First-principles data

compound & symmetry & system & method & remark & result \\
\hline
Zn$_5$CdTe$_6$ & P31m & - & r2SCAN & - & calculated VBM–CBM gap 1.6 eV \\
CuV$_2$O$_6$ & P$\bar{1}$ & - & HSE06 & - & atomic volume 13 Å^3/atom \\
CrCu$_5$ & Cmmm & - & MACE-MPA-0 (machine-learned potential) & not the ground state; without LO-TO splitting & highest optical phonon frequency at Γ 238 cm^-1 \\
ZrHf$_2$SSe$_5$ & P3m1 & ε_[11$\bar{2}$0] = -1.5%, uniaxial & optB88-vdW & - & calculated VBM–CBM gap 0.3 eV \\